Formula & Case & Functional & Remark & Result \\
\hline
otherwise clean GaAs(110) & reaction SiH3* → SiH2* + H* (decomposition of an adsorbed fragment; the group's H moves to a surface Ga atom that is two bonds from its site, and its Si atom bonds to a surface As atom that is three or more bonds from its site) at two bonded surface atoms (Ga-SiH3 and As-H), 1.35 nm² cell & rev-vdW-DF2//r2SCAN+rVV10 & not checked against measurements & reaction energy (negative = exothermic) 0.20 eV; reaction energy to the product, at the best site found 0.08 eV \\
gaseous CaBr2 & name: calcium dibromide & binary-encounter-Bethe (BEB) theory on Hartree-Fock orbitals with an ωB97M-V threshold & this method missed its lab check & peak electron-impact total ionization cross section (TICS) 12.2 Å² \\